gaseous TaF5(AsH3)⁺, doublet, in loosely held pieces, cation of: (arsine)pentafluorotantalum; ωB97X-D3(BJ); d_min(Ta–F) 1.837 angstrom; Ta–As distance 4.373 angstrom
the reaction CH3C(O)CHC(CH2)O* → CH3C(O)CHCCH2* + O* on Mo(321); rev-vdW-DF2 (remark: this method missed its lab check); energy barrier for the surface reaction from the adsorbed initial state 0.69 eV
bare tungsten(110), HfCl4 adsorbed, 1.13 nm² supercell; RPBE//r2SCAN+rVV10 (remark: not checked against measurements); molecular ΔE_ads (negative for binding) -1.12 eV
a-SiO2, surface OH number density = 4.1 per nm², etch step (*O)2SiF2 + H2O(g) → (*O)SiF2(OH) + *OH (H2O breaking the Si-O back bond; once the site has reacted with 1 HF), starting geometry around one Si atom: Si-F bonds of 1.57 and 1.58 Å, Si-O bonds of 1.59 and 1.61 Å, in a cell of 1.45 nm²; transition-state theory on ωB97M-V//r2SCAN+rVV10 (remark: r2SCAN+rVV10 missed its lab check on barriers; one patch of a glass that a learned potential made; one site of one small amorphous model; the surface is metastable, as it has a lower form); log10 of the reaction rate per free site (s⁻¹) from the gas at 1 Torr and 25 °C -8.6; log10 of the reaction rate per free site (s⁻¹) from the gas at 1 Torr and 250 °C -4.2; log10 of the reaction rate per free site (s⁻¹) from the gas at 1 Torr and 600 °C -1.7; common logarithm of the elementary-step rate constant in s⁻¹ at 25 °C, referenced to the adsorbed state -8.3; common logarithm of the elementary-step rate constant in s⁻¹ at 250 °C, referenced to the adsorbed state 0.4; common logarithm of the elementary-step rate constant in s⁻¹ at 600 °C, referenced to the adsorbed state 5.0